Simulation summary

Calculations on a neutral Pt-site vacancy in Pt₂Ru₃W₃ (space group Pmmm) (periodic cell with 32 atoms) with DFT (PBEsol) yield a density of states within about 0.4 eV of the Fermi level of 0.702 states/eV per atom. Calculations on a neutral Si-site vacancy (site 4 of 4) in IrNb₄Pd₃Si₄ (space group Pm) (periodic cell with 24 atoms) with HSE12s yield a density of states within about 0.4 eV of the Fermi level of 0.397 states/eV per atom. Calculations on Pd8AuSn2 (space group C2/m) with r²SCAN+rVV10 yield a density of states within about 0.4 eV of the Fermi level of 0.423 states/eV per atom. With rMGGAC, we obtain for neutral antisite Ag on the Au sublattice (site 4 of 5) in Ag₃Au₁₂Pd (space group P4/mmm) (periodic cell with 32 atoms) a density of states within about 0.4 eV of the Fermi level of 0.287 states/eV per atom. Calculations on a Cl dopant on a S site (next to 2 Mo and 1 V) in a sheet of MoS₄V (1/24 substitution) with r2SCAN meta-GGA yield a density of states within about 0.4 eV of the Fermi level of 0.427 states/eV per atom. Calculations on C₃Mo₂Nb (space group P-62c) with r2SCAN meta-GGA yield a density of states within about 0.4 eV of the Fermi level of 0.443 states/eV per atom, a shear modulus (Hill average) of 196.4 GPa, a Young's modulus (Hill average) of 492.2 GPa, an energy of mixing from MoC and NbC in the P-6m2 structure of 6.242 meV/atom, a Poisson's ratio (Hill average) of 0.253 and a longitudinal speed of sound in a polycrystal of 8.474 km/s. With TM, we obtain for a Pb dopant on a Bi site in Bi₂RhZr₆ (space group P-62m) (1/6 substitution) a density of states within about 0.4 eV of the Fermi level of 0.899 states/eV per atom. With DFT (PBEsol), we obtain for an Al dopant on a Zn site (site 1 of 3) in La₂MgSi₃Zn₄ (space group C222) (1/12 substitution) a density of states within about 0.4 eV of the Fermi level of 0.361 states/eV per atom.